Simulation summary

substrate-free HfO₂ film with a thickness of 4 cation layers, cut parallel to the (101) plane of the polar Pca21 crystal, polar axis c, with 3 H2O taken up on each face and 1 × (H⁺ taken off on the positive face and H⁺ added on the negative face) per 36 Å² cell
functional: r2SCAN+rVV10
remark: not checked against measurements
surface stress along the 5.01 Å cell edge (tensile positive): -0.35 N/m
surface stress in the in-plane direction orthogonal to the 5.01 Å edge of the surface cell (positive values tensile): -0.02 N/m
absolute value of the shear surface stress τ_xy with x parallel to the 5.01 Å lattice vector: 0.67 N/m